Q: What does LAK ΔSCF on r²SCAN geometries give for an O atom (neighbours Zn at 2.00 Å (which has 5 O), Zn at 2.02 Å (4 O), Zn at 2.16 Å (5 O), In at 2.18 Å (5 O); 2.75 Å from the defect) at an O vacancy (charge 0; the missing O was bonded to 3 In; nearest metals In at 1.8 Å, In at 1.9 Å, In at 2.2 Å, Zn at 3.4 Å and Zn at 3.5 Å) in amorphous In-Zn oxide (In:Zn = 5:1) (remark: not checked against measurements; a learned potential made the glass; it may ionize in a larger cell; includes a lasting rearrangement of the glass)?
A: The core-level O 1s binding-energy shift (relative to its element's mean in the defect-free film) is -0.21 eV.

Task: estimate the DFT-r2SCAN result for an unsupported (100) film with a thickness of 1.42 nm, made of AlMo3 in Pm-3n (11-layer slab, Al/Mo-terminated on both sides, transport along the lower-conductivity in-plane <100> direction at 300 K, projected onto atomic spheres).
Answer: share of the ballistic conductance (layer 1 from the top, Al/Mo) 17.0 %, share of the ballistic conductance (layer 2 from the top, Mo) 9.7 %, share of the ballistic conductance (layer 3 from the top, Al/Mo) 11.3 %, share of the ballistic conductance (layer 4 from the top, Mo) 4.6 %, share of the ballistic conductance (layer 5 from the top, Al/Mo) 7.3 % and share of the ballistic conductance (layer 6 from the top, Mo) 4.1 %

Task: estimate the r²SCAN+rVV10 result for barium substituting for antimony in antimonselite (diantimony triselenide) (4c site, 6-fold coordinated by selenium, average site–Se distance 2.95 Å).
Answer: distance from the Ba atom to its nearest neighbour, Se (charge +1) 3.13 Å, displacement of the Ba atom from the lattice site (charge +1) 0.73 Å, distance from the Ba atom to its nearest neighbour, Se (charge -1) 3.15 Å and displacement of the Ba atom from the lattice site (charge -1) 0.49 Å

Q: What does PBEsol on HSE06 geometries give for scandium substituting for aluminum paired with lithium substituting for aluminum in 2H-aluminium nitride (charge 0, spin 1, about Cs symmetry, nucleus: Al with 4 N at 1.87 to 1.88 Å, 1.88 Å from the atom with the most spin, mean of 2 alike) (remark: the isotropic part lacks core polarization)?
A: The isotropic ²⁷Al hyperfine coupling a is -10.6 MHz and the axial ²⁷Al hyperfine coupling b (A∥ = a + 2b) is 0.33 MHz.

Task: estimate the r²SCAN with HSE06 band edges result for arsenic substituting for selenium in ordered Mg0.25Zn0.75Se in P-43m (ordered alloy, at the chemical-potential limit that minimizes the defect formation energy, μ_As = -0.22 eV and μ_Se = -1.48 eV referenced to the elements) (remark: a lower state may be missing; the defect may not keep this charge in a larger cell; an unsure finite-size correction; not checked against measurements).
Answer: formation energy with Fermi level at valence band top (charge +5) 1.62 eV

Q: What does rev-vdW-DF2//r²SCAN+rVV10 give for the removal of one surface atom as AlF3(g) on α-Al2O3(0001) (initially bare) after replacement of 10.2 O/nm² with 2 F per O (simulation cell with a 1.37 nm² cross-section parallel to the surface) (remark: not checked against measurements; a rebuilt layer, which a real surface needn't reach; an upper bound)?
A: The removal energy (at the easiest site found, with any ligands taken from the surface) is 3.27 eV.

Task: estimate the r²SCAN molecular dynamics result for one impact of a neutral 50 eV Ar atom on NH2/NH-terminated amorphous Si3N4 after structural rearrangement (55° from the surface normal, b = 1.34 Å from H (2.4 Å below top) and b = 1.36 Å from N (3.0 Å below top), T_slab = 0 K) (remark: one trajectory, not a mean; a learned potential made the glass).
Answer: kinetic energy of the atoms that stay (at the run's end, after 283 fs) 9.70 eV, gain in potential energy (at the run's end, after 283 fs) 13.48 eV and energy carried off by the damping that stands for the surrounding solid (at the run's end, after 283 fs) 14.88 eV

Task: estimate the r²SCAN+rVV10 result for one Se atom on a free-standing h-BN monolayer with a single-hexagon pore (six atoms removed), each of the 6 pore-edge atoms saturated by one H (remark: barely checked against measurements; a lower state that displaces an atom of the sheet isn't counted).
Answer: binding energy (at its deepest site, against the free atom, positive if bound) 0.68 eV and energy relative to an adatom on the pristine sheet (at its deepest site) -0.24 eV

Task: estimate the PBE0-D3(BJ)/SMD//B3LYP-D4 result for the aqueous-phase reaction of NH2O⁻ with GeH(OH)2-GeH3 (Ge cluster model) that breaks the Ge-Ge bond (extra explicit waters: 3, etchant: 1 M, mechanism: associative) (remark: this method missed its lab check; the change with temperature is unreliable; ωB97M-V's barriers for Ge and SiGe are far above those from measured etch rates).
Answer: log10 of the Eyring rate per bond in s⁻¹ (80 °C, 1 mol/L of etchant) 0.7

Q: What does r²SCAN molecular dynamics give for one impact of a neutral 50 eV Ar atom on bare Si(100), with buckled dimers (p(2×2)) (incident at 55° from the normal, on a line that passes 0.80 Å from Si at the top and 1.31 Å from Si 1.4 Å below the top, slab at 0 K, depths below the host's highest atom, negative above it) (remark: one trajectory, not a mean)?
A: The gain in potential energy (at 490.4 fs) is 9.38 eV.

Q: What does DFT-PBEsol give for Re at the Cu(111)‖3C-SiC(111) coincidence interface, SiC being Si-terminated (solute coverage 1 atom per 0.72 nm², 13:9 coincidence cell, 13.9° rotation, SiC strained -1.4% and -1.4%) (remark: the same calculation in r2SCAN missed its lab check; an idealized interface, with no sites tried inside the SiC; the conductor would break within itself first)?
A: The Rice-Wang change in the work of separation per solute atom (negative if embrittling) (solute on the Cu fracture surface) is 1.10 eV.

Task: estimate the ωB97M-V/C-PCM//B3LYP-D4 result for the aqueous-phase HF plus H3O⁺ step cleaving the Ge-Ge bond of Ge(OH)3-GeH3 (cluster representation of germanium) (associative reaction path, 1 M etchant as a preformed complex, 3 added explicit waters) (remark: this method missed its lab check; ωB97M-V's barriers for Ge and SiGe are far above those from measured etch rates).
Answer: Gibbs energy barrier at 25 °C (largest rise from the reactants or any minimum reached first) 206.3 kJ/mol and log10 of the Eyring rate per bond in s⁻¹ (25 °C, 1 mol/L of preassociated etchant) -23.3

Task: estimate the optB88-vdW//rev-vdW-DF2 result for the loss of one H atom from adsorbed Hf(NH2)F2 to the Hf/N-terminated HfN(100) surface, leaving Hf(NH)F2* and H* (remark: this method puts whole depositions too far uphill).
Answer: reaction energy (each species adsorbed separately) -0.33 eV

Q: What does r²SCAN ΔSCF on HSE06 geometries give for an O atom (bonded to 2 Al at 1.82 to 1.91 Å and 1 Ga at 1.95 Å; 3.6 Å from the defect's centre; 1.2 Å into the amorphous Al2O3 from the interface) at a Ga dangling bond (backed by two As and one O) with added Cl (charge 0; 0.2 Å into the GaAs from the interface) in a stack of Ga-terminated GaAs(001)/Al2O3 heterostructure (remark: atoms' shifts narrowly missed their lab check; one small model of the interface)?
A: The core-level O 1s binding-energy shift (relative to the same atom without the defect) is -0.25 eV.

Task: estimate the RPBE//rev-vdW-DF2 result for SiHCl3 adsorbed on Si-terminated Mo3Si(110) precovered with 5.9 I per nm² (1.35 nm² of surface per periodic cell) (remark: the same calculation in rev-vdW-DF2 missed its lab check on clean surfaces).
Answer: adsorption energy (negative if bound) 0.16 eV

Task: estimate the DFT-r2SCAN result for a non-defective Si–O bond near the interface of HfO2/SiO2 on strained Si0.75Ge0.25(001) (lattice-matched to Si) (1.7 Å into the amorphous SiO2 from interface 1, the upper (001) face of Si0.75Ge0.25 against SiO2, total charge 0, reaction: among the atoms of Si-O + H2, a step that breaks Hf-H and H-H and forms O-H and Si-H) (remark: one path at one site in one model; not checked against measurements).
Answer: reaction energy (final less initial state) 2.02 eV

Task: estimate the DFT-r2SCAN result for an O atom (bonded to 3 In and 1 Ga; 2.40 Å from the defect) at interstitial H (charge -1; as H on metal; nearest metals Ga at 1.7 Å, In at 1.9 Å, Ga at 3.0 Å, In at 3.2 Å and In at 3.4 Å) in amorphous In-Ga oxide (In:Ga = 2:1) (remark: not checked against measurements; a learned potential made the glass; the structure isn't a minimum in HSE06; usually not the lowest form at this charge; without the cell's charged background, about 0.2 eV higher per unit of positive charge; with the core hole its sign may differ).
Answer: initial-state O 1s binding-energy shift (relative to its element's mean in the defect-free film) 0.07 eV and initial-state O 1s binding-energy shift (relative to the same atom without the defect) -0.43 eV

Q: What does DFT-r2SCAN give for a Ga atom (bonded to 5 O; to 4 O without the defect; 2.83 Å from the defect) at interstitial H (charge +1; as a hydroxyl; nearest metals Ga at 2.5 Å, Ga at 2.6 Å, In at 2.8 Å, Ga at 2.8 Å and Ga at 2.8 Å) in amorphous indium-gallium oxide (1:5 In:Ga) (remark: not checked against measurements; a learned potential made the glass; includes a lasting rearrangement of the glass; without the cell's charged background, about 0.2 eV higher per unit of positive charge; with the core hole its sign may differ)?
A: The initial-state Ga 1s binding-energy shift (relative to its element's mean in the defect-free film) is 0.45 eV and the initial-state Ga 1s binding-energy shift (relative to the same atom without the defect) is 0.08 eV.

Task: estimate the PBEsol on HSE06 geometries result for an oxygen vacancy defect paired with titanium substituting for hafnium in hafnon (hafnium(IV) silicate) (charge -2, spin 1, about Cs symmetry, nucleus: Si with 4 O at 1.58 to 1.65 Å, 3.16 Å from the atom with the most spin).
Answer: net spin on the atom (in its Voronoi cell) 0.005 electrons

Task: estimate the ωB97M-V//ωB97X-D3(BJ) result for the gas-phase ion-pair formation e⁻ + Hf(NMe2)3(OAc) → Hf(NMe2)3⁺ + OAc⁻ + e⁻ (remark: not checked against measurements).
Answer: thermochemical threshold energy at 0 K 8.03 eV

Task: estimate the r²SCAN ΔSCF on r²SCAN+rVV10 geometries result for a Ti atom (in C9H21O3Ti; bonded to 3 O, and to 2 O of the surface) of the adsorbed product of the step Ti(OiPr)4 → Ti(OiPr)3* + OiPr* on bare monoclinic HfO2(-111) (coverage 0.76 per nm²) (remark: its lab check passed, but had no case like this; its calibration, in a metal, may not carry over; the product may have lower forms; less sure, as electrons probably drifted into a level that the hole pulls down; less sure for a transition metal in a compound).
Answer: core-level Ti 2p3/2 binding energy (from the vacuum level of the adsorbate-free surface, calibrated to one measured line) 462.83 eV

Q: What does rev-vdW-DF2//r²SCAN+rVV10 give for the etch step CHF3(g) → CHF2 (on 2 Zr) + F (on 1 Zr) (CHF3 breaking its C-F bond) on bare ZrN(100) (1.36 nm² cell) (remark: not checked against measurements; its electronic state is in doubt)?
A: The activation barrier (from the adsorbed state) is 0.58 eV, the transition-state energy (relative to the separated reactants) is 0.24 eV, the reverse barrier is 3.17 eV and the overall barrier (largest rise from any state to a later one) is 0.58 eV.

Task: estimate the HSE06 on r²SCAN geometries result for an O atom (bonded to 2 In, 1 Ga and 1 Zn; 2.72 Å from the defect) at interstitial H (charge +1; as a hydroxyl; nearest metals Zn at 2.3 Å, In at 2.6 Å, In at 2.6 Å, In at 2.6 Å and In at 3.0 Å) in amorphous In-Ga-Zn oxide (In:Ga:Zn = 3:1:1) (remark: such values missed their lab check; a learned potential made the glass; the structure isn't a minimum in HSE06; includes a lasting rearrangement of the glass).
Answer: quadrupole coupling C_Q of ¹⁷O 2.15 MHz

Task: estimate the rev-vdW-DF2 result for the sublimation Yb2(C5H5)4(NH2)2(s) → Yb2(C5H5)4(NH2)2(g) (molecular crystal, space group I222) (remark: this method missed its lab check on differences between like compounds; this functional's sublimation energies depend on the pseudopotentials).
Answer: static sublimation energy (no vibrations) 151.7 kJ/mol, sublimation enthalpy at 298 K 145.5 kJ/mol, energy to separate the crystal into unrelaxed molecules 160.7 kJ/mol and energy change of a free molecule on relaxing from its shape in the crystal -8.9 kJ/mol